Relaxed structures from a DFT study of interstitial N at the C core of the basal 90° Shockley partial in SiC (P63mc)

They can include metastable forms and reference structures, such as a clean host or a free molecule. Learned potentials proposed many of the starting structures, and made any amorphous part.

The defect in the dipole's cell (C448NSi448, net moment 1 μB), relaxed in r2SCAN:
897
Lattice="19.5527 -20.1928 -1.5565 17.7566 20.1928 1.5522 0 0 12.3107" pbc="T T T"
C 17.569 -17.964 -0.01
Si 19.358 -17.339 -0.005
C 19.448 -15.447 -0.006
Si 15.935 -14.793 -0.007
Si 21.236 -14.821 -0.007
C 15.968 -12.903 -0.007
C 21.28 -12.919 -0.009
Si 14.204 -12.272 -0.007
Si 19.509 -12.286 -0.008
Si 24.85 -12.31 -0.015
C 14.204 -10.399 -0.008
C 19.52 -10.395 -0.009
C 24.864 -10.4 -0.011
Si 12.43 -9.786 -0.006
Si 17.742 -9.763 -0.009
Si 23.083 -9.756 -0.009
Si 28.432 -9.766 -0.013
C 12.414 -7.914 -0.008
C 17.722 -7.872 -0.01
C 23.077 -7.846 -0.008
C 28.44 -7.836 -0.006
Si 8.888 -7.345 -0.017
Si 14.174 -7.276 -0.008
Si 19.491 -7.24 -0.009
Si 24.858 -7.2 -0.007
Si 30.232 -7.21 -0.014
C 8.892 -5.495 -0.029
C 14.134 -5.401 -0.007
C 19.441 -5.351 -0.01
C 24.831 -5.288 -0.003
C 30.258 -5.292 -0.018
Si 5.404 -4.809 -0.001
Si 10.64 -4.838 -0.018
Si 15.878 -4.743 -0.009
Si 21.205 -4.706 -0.011
Si 32.077 -4.692 -0.007
Si 26.619 -4.62 0.033
C 10.618 -2.979 -0.023
C 5.484 -2.922 0.004
C 15.78 -2.855 -0.007
C 21.092 -2.811 -0.015
C 32.157 -2.786 -0.012
Si 8.894 -2.38 -0.048
Si 3.78 -2.237 0.026
Si 13.991 -2.242 -0.012
Si 19.273 -2.197 -0.012
Si 24.644 -2.116 0.011
Si 30.37 -2.109 -0.025
C 13.785 -0.361 0.009
C 19.066 -0.312 -0.011
C 35.998 -0.304 -0.001
C 26.565 -2.685 0.093
C 4.031 -0.345 0.08
Si 5.91 0.234 0.141
Si 27.169 0.539 0.372
Si 9.33 0.179 1.36
Si 25.08 0.537 1.403
C 20.216 -17.978 1.536
Si 22.022 -17.356 1.539
C 22.111 -15.462 1.533
C 16.801 -15.431 1.531
Si 18.579 -14.806 1.532
Si 23.911 -14.846 1.526
C 13.324 -12.88 1.532
C 18.62 -12.911 1.531
C 23.949 -12.937 1.526
Si 16.854 -12.279 1.53
Si 22.175 -12.293 1.529
C 11.548 -10.407 1.533
C 16.859 -10.397 1.529
C 22.19 -10.394 1.53
C 27.538 -10.413 1.526
Si 9.774 -9.802 1.533
Si 15.084 -9.773 1.53
Si 20.407 -9.761 1.53
Si 25.759 -9.757 1.528
C 9.766 -7.937 1.527
C 15.065 -7.891 1.528
C 20.393 -7.862 1.53
C 25.761 -7.835 1.531
Si 11.528 -7.31 1.529
Si 16.827 -7.254 1.529
Si 22.168 -7.226 1.53
Si 27.548 -7.192 1.537
C 6.245 -5.463 1.537
C 11.504 -5.443 1.527
C 16.778 -5.37 1.528
C 22.122 -5.332 1.53
C 27.556 -5.271 1.549
Si 8.019 -4.895 1.502
Si 13.242 -4.775 1.526
Si 18.531 -4.725 1.528
Si 23.894 -4.677 1.534
Si 29.382 -4.659 1.536
C 8.039 -3.065 1.453
C 13.161 -2.887 1.53
C 18.421 -2.832 1.527
C 23.78 -2.782 1.535
C 29.452 -2.761 1.536
Si 11.384 -2.289 1.518
Si 16.618 -2.214 1.529
Si 21.944 -2.174 1.529
Si 33.109 -2.175 1.531
C 11.126 -0.407 1.545
C 16.405 -0.329 1.542
C 21.7 -0.292 1.526
C 33.349 -0.281 1.503
Si 14.579 0.283 1.55
Si 19.901 0.329 1.531
Si 35.146 0.337 1.527
Si 29.92 0.395 1.527
C 8.957 2.079 1.456
C 14.389 2.178 1.538
C 19.73 2.222 1.535
Si 10.756 2.745 1.51
Si 16.158 2.82 1.535
Si 21.472 2.867 1.537
Si 31.852 2.895 1.548
C 5.241 4.696 1.543
C 10.685 4.651 1.53
C 16.071 4.713 1.538
C 21.398 4.752 1.545
C 31.917 4.781 1.547
Si 7.051 5.307 1.519
Si 12.47 5.308 1.534
Si 17.84 5.355 1.54
C 7.074 7.227 1.532
C 12.442 7.221 1.54
C 17.799 7.252 1.544
C 28.425 7.326 1.548
Si 10.654 7.847 1.538
Si 16.013 7.868 1.543
Si 21.342 7.889 1.547
C 10.656 9.766 1.544
C 16.006 9.764 1.546
C 21.328 9.768 1.548
C 26.644 9.783 1.547
Si 14.227 10.398 1.546
Si 19.557 10.397 1.548
Si 24.868 10.389 1.548
C 24.867 12.259 1.547
C 2.877 -2.871 1.554
Si 6.354 -2.364 1.566
Si 27.66 -2.094 1.609
C 1.326 -0.317 1.557
Si 3.13 0.304 1.575
C 3.338 2.195 1.558
C 30.079 2.289 1.562
C 24.911 2.389 1.551
Si 5.168 2.796 1.556
Si 26.661 2.994 1.604
C 26.664 4.85 1.577
Si 23.148 5.407 1.553
Si 28.425 5.461 1.552
C 23.119 7.287 1.552
Si 26.651 7.921 1.554
C 14.249 12.306 1.55
C 19.57 12.288 1.551
Si 16.037 12.928 1.551
Si 21.344 12.9 1.552
C 16.091 14.822 1.555
C 21.385 14.783 1.555
Si 17.885 15.449 1.557
C 17.995 17.345 1.563
Si 16.246 17.994 1.558
C 28.152 -0.239 1.74
C 6.709 -0.531 1.801
C 8.219 -0.543 2.59
Si 8.791 -2.364 2.968
Si 24.686 -2.12 3.043
C 24.416 -0.237 2.999
C 30.813 -0.25 3.018
Si 22.561 0.361 3.044
Si 7.926 2.723 2.994
C 7.947 4.642 3.037
C 17.565 -17.964 3.07
Si 19.355 -17.339 3.074
C 19.446 -15.447 3.072
Si 15.946 -14.78 3.071
Si 21.234 -14.82 3.071
C 15.975 -12.895 3.071
C 21.279 -12.919 3.069
Si 14.206 -12.274 3.072
Si 19.508 -12.286 3.07
Si 24.852 -12.312 3.063
C 14.205 -10.401 3.07
C 19.519 -10.395 3.069
C 24.865 -10.401 3.067
Si 12.431 -9.789 3.068
Si 17.741 -9.765 3.069
Si 23.083 -9.757 3.068
Si 28.431 -9.766 3.068
C 12.417 -7.919 3.062
C 17.722 -7.874 3.068
C 23.077 -7.847 3.069
C 28.44 -7.836 3.077
Si 8.883 -7.342 3.066
Si 14.175 -7.28 3.063
Si 19.491 -7.241 3.068
Si 24.859 -7.202 3.07
Si 30.232 -7.21 3.079
C 8.878 -5.486 3.054
C 14.136 -5.404 3.059
C 19.439 -5.352 3.068
C 24.833 -5.292 3.07
C 30.26 -5.293 3.087
Si 5.399 -4.82 3.085
Si 10.617 -4.827 3.055
Si 15.879 -4.744 3.065
Si 21.203 -4.708 3.068
Si 32.083 -4.7 3.078
Si 26.622 -4.623 3.077
C 5.474 -2.943 3.105
C 10.566 -2.934 3.057
C 15.778 -2.852 3.065
C 21.087 -2.816 3.067
C 32.177 -2.804 3.083
C 26.573 -2.69 3.08
Si 3.766 -2.247 3.097
Si 13.987 -2.246 3.066
Si 19.271 -2.198 3.066
Si 30.408 -2.113 3.073
C 13.716 -0.365 3.107
C 3.942 -0.348 3.121
C 19.058 -0.314 3.063
C 35.98 -0.302 3.077
Si 11.848 0.217 3.127
Si 0.476 0.323 3.093
Si 17.259 0.312 3.067
Si 32.554 0.361 3.056
C 6.05 2.132 3.081
C 11.668 2.118 3.076
C 17.078 2.206 3.071
C 22.358 2.249 3.078
C 32.704 2.256 3.08
Si 13.46 2.781 3.076
Si 18.83 2.845 3.072
Si 24.072 2.932 3.101
Si 34.477 2.872 3.081
Si 29.274 3.001 3.096
C 13.379 4.679 3.075
C 18.744 4.732 3.078
C 24.032 4.804 3.103
C 29.298 4.853 3.087
Si 9.757 5.273 3.064
Si 15.159 5.333 3.078
Si 20.502 5.376 3.082
Si 25.783 5.448 3.11
Si 31.067 5.439 3.086
C 9.756 7.203 3.076
C 15.122 7.238 3.081
C 20.464 7.265 3.086
C 25.77 7.316 3.096
Si 7.976 7.859 3.074
Si 13.332 7.856 3.081
Si 18.683 7.879 3.083
Si 23.994 7.908 3.091
Si 29.309 7.922 3.087
C 13.33 9.763 3.085
C 18.671 9.766 3.086
C 23.983 9.775 3.087
Si 11.551 10.414 3.084
Si 16.897 10.398 3.086
Si 22.209 10.391 3.088
C 11.566 12.339 3.088
C 16.916 12.296 3.089
C 22.212 12.27 3.09
Si 13.363 12.948 3.088
Si 18.696 12.917 3.091
Si 23.985 12.866 3.087
C 13.407 14.848 3.089
C 18.747 14.807 3.095
Si 20.531 15.427 3.097
Si 15.216 15.465 3.093
C 15.319 17.364 3.094
Si 18.899 17.979 3.103
Si 5.735 0.24 3.165
C 27.524 2.379 3.15
Si 27.872 0.566 3.445
Si 8.297 0.219 4.318
Si 29.964 0.541 4.476
C 8.774 2.084 4.523
C 20.217 -17.978 4.613
Si 22.021 -17.355 4.616
C 22.112 -15.462 4.61
C 16.8 -15.433 4.61
Si 18.578 -14.808 4.612
Si 23.912 -14.846 4.605
C 13.321 -12.887 4.611
C 18.62 -12.912 4.61
C 23.95 -12.938 4.604
Si 16.854 -12.279 4.61
Si 22.175 -12.294 4.607
C 11.55 -10.407 4.608
C 16.859 -10.396 4.609
C 22.19 -10.395 4.608
C 27.537 -10.417 4.605
Si 9.774 -9.804 4.61
Si 15.084 -9.772 4.608
Si 20.408 -9.76 4.608
Si 25.76 -9.758 4.607
C 9.766 -7.941 4.603
C 15.064 -7.889 4.605
C 20.394 -7.86 4.607
C 25.76 -7.834 4.61
Si 11.531 -7.32 4.596
Si 16.826 -7.255 4.606
Si 22.171 -7.224 4.608
Si 27.543 -7.183 4.616
C 6.252 -5.458 4.618
C 11.511 -5.457 4.586
C 16.777 -5.371 4.604
C 22.129 -5.327 4.607
C 27.534 -5.247 4.628
Si 8.017 -4.867 4.587
Si 13.257 -4.799 4.6
Si 18.531 -4.726 4.605
Si 23.906 -4.67 4.607
Si 29.337 -4.608 4.612
C 8.044 -3.006 4.553
C 2.872 -2.867 4.634
C 13.197 -2.922 4.598
C 18.421 -2.834 4.605
C 23.815 -2.767 4.598
C 29.335 -2.633 4.608
Si 11.435 -2.372 4.606
Si 6.361 -2.295 4.634
Si 16.622 -2.217 4.603
Si 21.957 -2.173 4.598
Si 33.119 -2.176 4.614
C 1.319 -0.316 4.638
C 16.423 -0.331 4.604
C 21.705 -0.292 4.573
C 33.35 -0.283 4.611
Si 14.614 0.286 4.607
Si 19.906 0.329 4.59
Si 35.145 0.338 4.621
Si 25.121 0.387 4.599
C 3.343 2.194 4.636
C 14.406 2.179 4.607
C 19.727 2.222 4.609
C 24.958 2.287 4.633
C 30.137 2.392 4.625
Si 10.686 2.679 4.59
Si 5.176 2.798 4.628
Si 16.169 2.824 4.61
Si 21.467 2.867 4.614
Si 31.887 2.938 4.622
C 10.652 4.613 4.608
C 5.244 4.696 4.62
C 16.075 4.714 4.615
C 21.396 4.754 4.621
C 31.937 4.81 4.623
Si 7.056 5.295 4.597
Si 12.453 5.291 4.612
Si 17.843 5.357 4.618
Si 23.142 5.42 4.629
Si 28.425 5.45 4.635
C 7.077 7.219 4.611
C 12.434 7.211 4.617
C 17.8 7.253 4.622
C 23.116 7.295 4.629
C 28.425 7.319 4.628
Si 10.651 7.849 4.615
Si 16.014 7.869 4.62
Si 21.34 7.892 4.626
Si 26.651 7.919 4.633
C 10.656 9.767 4.621
C 16.006 9.764 4.624
C 21.326 9.769 4.627
C 26.644 9.78 4.626
Si 14.228 10.401 4.623
Si 19.555 10.397 4.626
Si 24.868 10.387 4.627
C 14.248 12.309 4.627
C 19.567 12.287 4.629
C 24.865 12.257 4.626
Si 16.036 12.928 4.628
Si 21.342 12.897 4.63
C 16.089 14.823 4.631
C 21.38 14.778 4.635
Si 17.883 15.449 4.634
C 17.991 17.348 4.639
Si 16.24 17.994 4.635
Si 27.38 -2.065 4.675
C 6.553 -0.399 4.718
Si 3.12 0.305 4.656
Si 26.668 2.975 4.678
C 26.662 4.837 4.653
C 11.072 -0.538 4.756
C 26.895 -0.233 4.801
C 9.563 -0.548 5.396
Si 9.002 -2.369 5.99
C 17.57 -17.965 6.147
Si 15.935 -14.793 6.149
C 15.968 -12.904 6.148
C 21.28 -12.921 6.148
Si 14.205 -12.273 6.148
Si 19.509 -12.286 6.148
Si 24.852 -12.316 6.143
C 14.205 -10.4 6.147
C 19.52 -10.395 6.147
C 24.866 -10.404 6.145
Si 12.431 -9.789 6.146
Si 17.742 -9.764 6.147
Si 23.084 -9.758 6.146
Si 28.432 -9.767 6.144
C 12.416 -7.918 6.14
C 17.722 -7.872 6.145
C 23.077 -7.847 6.147
C 28.44 -7.837 6.15
Si 8.884 -7.344 6.14
Si 14.175 -7.282 6.145
Si 19.491 -7.241 6.146
Si 24.858 -7.201 6.149
Si 30.232 -7.21 6.142
C 8.891 -5.489 6.122
C 14.138 -5.407 6.143
C 19.441 -5.351 6.144
C 30.258 -5.292 6.138
Si 10.654 -4.887 6.141
Si 15.883 -4.748 6.144
Si 21.206 -4.707 6.144
Si 32.077 -4.692 6.148
C 10.668 -3.056 6.136
C 15.789 -2.859 6.144
C 21.095 -2.812 6.139
C 32.157 -2.786 6.144
Si 14.007 -2.258 6.143
Si 19.277 -2.198 6.141
Si 30.37 -2.109 6.13
C 13.82 -0.37 6.149
C 19.078 -0.312 6.137
C 24.237 -0.261 6.103
C 30.635 -0.216 6.083
Si 17.27 0.312 6.142
Si 22.495 0.351 6.125
Si 32.487 0.371 6.129
C 11.69 2.108 6.127
C 17.08 2.205 6.148
C 22.348 2.248 6.149
Si 7.928 2.724 6.101
Si 13.476 2.789 6.139
C 7.949 4.639 6.137
C 13.383 4.684 6.149
Si 9.757 5.275 6.144
Si 19.36 -17.34 6.153
C 19.449 -15.448 6.151
Si 21.237 -14.822 6.151
C 24.831 -5.289 6.153
Si 5.403 -4.807 6.152
Si 26.619 -4.621 6.188
C 5.478 -2.914 6.162
C 26.565 -2.686 6.248
Si 3.763 -2.234 6.174
Si 24.645 -2.116 6.167
C 3.966 -0.337 6.206
C 35.993 -0.304 6.155
Si 12.034 0.209 6.166
Si 0.475 0.324 6.172
Si 5.777 0.275 6.214
C 6.059 2.153 6.182
C 32.692 2.257 6.16
C 27.513 2.356 6.229
Si 18.833 2.843 6.151
Si 24.066 2.936 6.155
Si 29.265 2.949 6.179
Si 34.473 2.869 6.163
C 18.745 4.731 6.157
C 24.029 4.806 6.161
C 29.291 4.822 6.173
Si 15.163 5.336 6.152
Si 20.504 5.375 6.161
Si 25.782 5.446 6.184
Si 31.061 5.428 6.164
C 9.756 7.203 6.153
C 15.124 7.238 6.158
C 20.465 7.265 6.164
C 25.769 7.314 6.173
Si 7.976 7.855 6.154
Si 13.333 7.855 6.155
Si 18.684 7.879 6.162
Si 23.994 7.907 6.169
Si 29.31 7.924 6.164
C 13.332 9.761 6.16
C 18.671 9.767 6.165
C 23.983 9.775 6.166
Si 11.553 10.409 6.162
Si 16.897 10.398 6.164
Si 22.21 10.393 6.166
C 11.572 12.327 6.166
C 16.915 12.297 6.167
C 22.215 12.273 6.168
Si 13.366 12.945 6.168
Si 18.695 12.918 6.168
Si 23.989 12.868 6.166
C 13.413 14.845 6.172
C 18.746 14.808 6.173
Si 20.529 15.429 6.174
Si 15.218 15.464 6.172
C 15.326 17.363 6.175
Si 18.893 17.98 6.182
Si 27.169 0.539 6.527
Si 9.492 0.242 7.129
Si 8.041 -4.849 7.643
C 8.1 -2.961 7.592
Si 25.08 0.537 7.559
C 8.97 2.081 7.576
C 20.22 -17.979 7.695
Si 22.027 -17.36 7.701
C 22.113 -15.466 7.692
C 16.802 -15.431 7.687
Si 23.914 -14.852 7.687
Si 18.579 -14.806 7.687
C 13.324 -12.88 7.688
C 18.62 -12.911 7.686
C 23.95 -12.942 7.684
Si 16.854 -12.279 7.686
Si 22.176 -12.295 7.686
C 11.549 -10.405 7.688
C 16.859 -10.397 7.685
C 22.19 -10.396 7.685
C 27.539 -10.417 7.682
Si 9.773 -9.802 7.689
Si 15.084 -9.774 7.686
Si 20.408 -9.761 7.686
Si 25.76 -9.759 7.684
C 9.766 -7.936 7.682
C 15.065 -7.892 7.684
C 20.392 -7.862 7.685
C 25.762 -7.836 7.687
Si 11.536 -7.328 7.686
Si 16.827 -7.255 7.684
Si 22.168 -7.227 7.686
Si 27.548 -7.192 7.693
C 11.521 -5.473 7.684
C 6.264 -5.434 7.688
C 16.779 -5.372 7.683
C 22.122 -5.332 7.685
C 27.556 -5.271 7.704
Si 13.253 -4.787 7.682
Si 18.533 -4.726 7.683
Si 23.894 -4.677 7.689
Si 29.382 -4.659 7.691
C 2.876 -2.866 7.71
C 13.186 -2.898 7.681
C 18.426 -2.834 7.681
C 23.78 -2.783 7.69
C 29.452 -2.761 7.692
Si 6.363 -2.357 7.697
Si 11.416 -2.323 7.67
Si 16.628 -2.216 7.684
Si 21.944 -2.175 7.685
Si 33.109 -2.175 7.688
C 11.172 -0.436 7.678
C 1.316 -0.316 7.714
C 16.44 -0.33 7.68
C 21.7 -0.292 7.682
C 33.35 -0.281 7.661
Si 3.111 0.308 7.727
Si 14.634 0.285 7.692
Si 19.902 0.328 7.687
Si 35.148 0.337 7.685
Si 29.921 0.395 7.683
C 3.336 2.196 7.714
C 14.401 2.18 7.681
C 19.73 2.222 7.691
C 30.079 2.289 7.717
C 24.911 2.388 7.707
Si 5.164 2.802 7.71
Si 10.777 2.753 7.673
Si 16.166 2.824 7.687
Si 21.472 2.867 7.693
Si 31.853 2.895 7.703
C 5.242 4.697 7.701
C 10.687 4.653 7.681
C 16.074 4.715 7.692
C 21.398 4.752 7.701
C 26.664 4.85 7.732
C 31.918 4.782 7.703
Si 7.056 5.289 7.682
Si 12.473 5.311 7.691
Si 17.842 5.357 7.695
Si 23.148 5.407 7.709
Si 28.425 5.462 7.707
C 7.077 7.215 7.693
C 12.443 7.222 7.695
C 17.8 7.253 7.7
C 23.119 7.287 7.708
C 28.425 7.327 7.703
Si 10.653 7.845 7.695
Si 16.013 7.869 7.699
Si 21.342 7.891 7.704
Si 26.651 7.92 7.71
C 10.656 9.765 7.7
C 16.006 9.764 7.702
C 21.329 9.77 7.705
C 26.643 9.781 7.704
Si 14.227 10.399 7.702
Si 19.557 10.398 7.704
Si 24.868 10.389 7.705
C 14.249 12.306 7.706
C 19.57 12.29 7.707
C 24.867 12.259 7.704
Si 16.036 12.928 7.707
Si 21.345 12.902 7.707
C 16.09 14.823 7.711
C 21.385 14.786 7.711
Si 17.884 15.449 7.713
C 17.992 17.346 7.72
Si 16.243 17.994 7.714
Si 27.659 -2.094 7.765
C 6.564 -0.426 7.784
Si 26.661 2.994 7.759
C 28.152 -0.239 7.895
C 7.987 -0.342 8.029
C 17.566 -17.964 9.226
Si 19.356 -17.339 9.231
C 19.446 -15.447 9.228
Si 15.945 -14.779 9.226
Si 21.234 -14.821 9.228
C 15.975 -12.895 9.226
C 21.279 -12.92 9.225
Si 14.207 -12.274 9.228
Si 19.508 -12.286 9.225
Si 24.854 -12.317 9.219
C 14.206 -10.401 9.226
C 19.519 -10.395 9.225
C 24.867 -10.404 9.223
Si 12.432 -9.79 9.227
Si 17.741 -9.765 9.225
Si 23.084 -9.758 9.224
Si 28.432 -9.766 9.223
C 12.419 -7.921 9.225
C 17.721 -7.874 9.224
C 23.077 -7.848 9.224
C 28.44 -7.836 9.232
Si 8.885 -7.33 9.217
Si 14.176 -7.279 9.222
Si 19.49 -7.241 9.224
Si 24.859 -7.202 9.225
Si 30.232 -7.21 9.234
C 8.887 -5.462 9.203
C 14.139 -5.405 9.22
C 19.439 -5.353 9.224
C 24.833 -5.292 9.225
C 30.26 -5.293 9.243
Si 10.654 -4.855 9.218
Si 5.41 -4.806 9.236
Si 15.881 -4.744 9.222
Si 21.203 -4.708 9.224
Si 32.083 -4.7 9.234
Si 26.622 -4.623 9.233
C 10.649 -2.996 9.213
C 5.495 -2.915 9.245
C 15.788 -2.855 9.22
C 21.087 -2.816 9.223
C 32.177 -2.804 9.239
C 26.573 -2.69 9.235
Si 8.921 -2.463 9.193
Si 3.769 -2.241 9.249
Si 14.001 -2.24 9.225
Si 19.271 -2.199 9.223
Si 24.685 -2.12 9.199
Si 30.408 -2.113 9.229
C 8.673 -0.629 9.198
C 13.795 -0.358 9.206
C 19.059 -0.315 9.22
C 35.985 -0.302 9.237
C 24.415 -0.237 9.155
C 30.813 -0.25 9.174
Si 17.26 0.31 9.226
Si 22.559 0.361 9.201
Si 32.555 0.361 9.212
C 6.055 2.128 9.232
C 11.688 2.122 9.211
C 17.076 2.204 9.226
C 22.357 2.248 9.234
C 32.704 2.256 9.236
Si 7.946 2.661 9.177
Si 13.468 2.783 9.226
Si 18.829 2.844 9.228
Si 34.477 2.872 9.237
C 7.96 4.6 9.203
C 13.385 4.682 9.228
C 18.744 4.732 9.234
C 29.298 4.854 9.242
Si 9.762 5.261 9.225
Si 15.162 5.335 9.233
Si 20.502 5.376 9.238
Si 31.067 5.439 9.241
C 9.756 7.194 9.232
C 15.124 7.239 9.237
C 20.464 7.266 9.241
Si 7.979 7.854 9.231
Si 13.333 7.855 9.237
Si 18.684 7.88 9.239
Si 23.994 7.909 9.247
Si 29.309 7.923 9.243
C 13.331 9.763 9.24
C 18.672 9.768 9.242
C 23.984 9.777 9.244
Si 11.551 10.413 9.239
Si 16.897 10.399 9.241
Si 22.212 10.397 9.243
C 11.566 12.338 9.243
C 16.917 12.297 9.245
C 22.22 12.281 9.245
Si 13.363 12.948 9.243
Si 18.697 12.919 9.246
Si 23.995 12.881 9.242
C 13.407 14.849 9.245
Si 15.216 15.465 9.249
C 3.94 -0.345 9.267
Si 11.932 0.216 9.252
Si 0.483 0.322 9.257
Si 5.721 0.258 9.326
C 27.524 2.379 9.306
Si 24.072 2.932 9.257
Si 29.274 3.001 9.252
C 24.031 4.804 9.258
Si 25.782 5.448 9.266
C 25.77 7.316 9.252
C 18.749 14.81 9.251
Si 20.532 15.431 9.252
C 15.319 17.364 9.251
Si 18.895 17.98 9.26
Si 27.872 0.566 9.6
Si 29.964 0.542 10.631
C 8.06 -3.005 10.736
C 21.701 -0.292 10.731
Si 19.9 0.328 10.75
C 8.811 2.022 10.743
C 20.219 -17.978 10.768
Si 22.025 -17.357 10.773
C 22.112 -15.463 10.765
C 16.799 -15.433 10.766
Si 23.913 -14.85 10.76
Si 18.577 -14.807 10.767
C 13.321 -12.886 10.767
C 18.62 -12.911 10.765
C 23.95 -12.94 10.758
Si 16.854 -12.278 10.766
Si 22.175 -12.295 10.762
C 11.549 -10.405 10.766
C 16.859 -10.396 10.765
C 22.19 -10.395 10.763
C 27.538 -10.417 10.758
Si 9.774 -9.801 10.763
Si 15.084 -9.771 10.764
Si 20.408 -9.76 10.763
Si 25.76 -9.757 10.761
C 9.767 -7.936 10.754
C 15.064 -7.888 10.763
C 20.394 -7.86 10.763
C 25.761 -7.834 10.765
Si 11.533 -7.316 10.761
Si 16.826 -7.253 10.763
Si 22.171 -7.224 10.763
Si 27.543 -7.183 10.771
C 6.256 -5.45 10.769
C 11.517 -5.455 10.759
C 16.776 -5.37 10.762
C 22.128 -5.326 10.763
C 27.534 -5.247 10.783
Si 8.024 -4.869 10.755
Si 13.257 -4.782 10.76
Si 18.53 -4.725 10.762
Si 23.905 -4.67 10.762
Si 29.337 -4.608 10.767
C 2.883 -2.863 10.789
C 13.193 -2.914 10.759
C 18.42 -2.834 10.762
C 23.814 -2.767 10.753
C 29.334 -2.633 10.764
Si 6.371 -2.284 10.788
Si 11.43 -2.274 10.756
Si 16.619 -2.216 10.763
Si 21.955 -2.172 10.755
Si 33.12 -2.175 10.769
Si 27.38 -2.065 10.831
C 11.263 -0.473 10.753
C 6.552 -0.389 10.832
C 1.342 -0.317 10.803
C 16.419 -0.331 10.765
C 33.351 -0.283 10.767
Si 8.411 0.16 10.806
Si 3.157 0.299 10.832
Si 14.6 0.279 10.764
Si 35.146 0.338 10.778
Si 25.12 0.388 10.755
C 3.357 2.188 10.798
C 14.402 2.178 10.763
C 19.724 2.221 10.766
C 24.958 2.287 10.788
C 30.137 2.392 10.78
Si 10.709 2.647 10.753
Si 5.193 2.78 10.799
Si 16.164 2.821 10.766
Si 21.465 2.867 10.77
Si 31.886 2.938 10.777
Si 26.668 2.976 10.833
C 10.657 4.599 10.762
C 5.251 4.683 10.781
C 16.075 4.713 10.77
C 21.395 4.753 10.776
C 26.662 4.837 10.808
C 31.937 4.811 10.778
Si 7.064 5.279 10.756
Si 12.455 5.285 10.767
Si 17.842 5.356 10.773
Si 23.141 5.42 10.785
Si 28.425 5.451 10.791
C 7.079 7.209 10.765
C 12.435 7.208 10.772
C 17.8 7.252 10.777
C 23.115 7.295 10.784
C 28.425 7.32 10.784
Si 10.652 7.845 10.771
Si 16.014 7.869 10.776
Si 21.34 7.894 10.781
Si 26.651 7.92 10.788
C 10.656 9.766 10.776
C 16.006 9.765 10.779
C 21.328 9.773 10.781
C 26.644 9.781 10.781
Si 14.228 10.401 10.779
Si 19.557 10.399 10.781
Si 24.869 10.392 10.781
C 14.248 12.309 10.782
C 19.571 12.291 10.784
C 24.869 12.265 10.779
Si 16.037 12.929 10.783
Si 21.347 12.904 10.785
C 16.09 14.824 10.787
C 21.389 14.789 10.788
Si 17.885 15.451 10.79
C 17.993 17.349 10.797
Si 16.242 17.994 10.792
C 26.894 -0.233 10.956
N 8.856 -0.636 12.231
C 30.634 -0.216 12.237
C 24.237 -0.261 12.258
Si 11.945 0.217 12.27
Si 0.483 0.323 12.329
Si 17.25 0.31 12.307
Si 22.494 0.351 12.281
Si 32.486 0.372 12.283
C 11.694 2.122 12.292
C 17.073 2.204 12.307
C 22.348 2.248 12.304
C 32.691 2.257 12.314
Si 7.947 2.719 12.293
Si 13.467 2.784 12.298
Si 18.828 2.841 12.308
Si 24.066 2.937 12.31
Si 29.265 2.949 12.334
Si 34.472 2.87 12.318
C 7.957 4.636 12.297
C 13.385 4.683 12.306
C 18.744 4.73 12.313
C 24.029 4.806 12.316
C 29.291 4.823 12.328
Si 9.763 5.27 12.299
Si 15.161 5.335 12.308
Si 20.502 5.374 12.316
Si 25.782 5.447 12.34
Si 31.061 5.428 12.319
C 9.758 7.201 12.308
C 15.124 7.238 12.313
C 20.464 7.265 12.319
C 25.769 7.314 12.328
Si 7.978 7.855 12.306
Si 13.333 7.853 12.31
Si 18.683 7.879 12.317
Si 23.994 7.908 12.324
Si 29.309 7.924 12.32
C 13.332 9.761 12.315
C 18.672 9.767 12.319
C 23.984 9.776 12.32
Si 11.554 10.409 12.316
Si 16.897 10.398 12.319
Si 22.211 10.394 12.321
C 11.572 12.327 12.321
C 16.916 12.298 12.322
C 22.217 12.276 12.323
Si 13.366 12.945 12.323
Si 18.697 12.919 12.324
Si 23.991 12.873 12.321
C 13.413 14.845 12.327
C 18.75 14.81 12.327
Si 20.534 15.432 12.331
Si 15.219 15.464 12.327
C 15.326 17.363 12.331
Si 18.902 17.98 12.339
C 6.089 2.134 12.357
C 27.513 2.356 12.384
